Computed values

| Formula | Symmetry | System | Functional | Remark | Specific surface energy [J/m²] |
|---|---|---|---|---|---|
| CoNi₃Al₃(1 1 0) surface | No. 44 | 10.5 Å film | PBEsol | - | 1.5 |
| ordered PbSnSe₀.₅Te₁.₅(0 1 0) surface | No. 12 | 6.7 Å film | r2SCAN+rVV10 | doubtful: it includes the strain energy of another functional's geometry | 0.6 |
| BaPt₂Zn₄(1 0 0) surface | No. 136 | 11.8 Å film | HSE06 | doubtful: it includes the strain energy of another functional's geometry | 1.1 |
| ZrHgS₂(1 0 0) surface | No. 15 | 9.3 Å film | HISS | doubtful: it includes the strain energy of another functional's geometry | 0.5 |
| V2CuGa | P21/m | (010) surface, 9.4 Å film | r2SCAN+SOC | doubtful: it includes the strain energy of another functional's geometry | 2.1 |
| ZrMo4 | I4/m | (100) surface, 14.3 Å film | EAM (force field) | - | 2.3 |
| zircon gadolinium orthovanadate(1 0 0) surface | - | 7.2 Å film | r2SCAN | - | 0.6 |
| SrBiF5 | C2/c | (110) surface, 8.4 Å film | SevenNet-l3i5 (machine-learned potential) | - | 0.3 |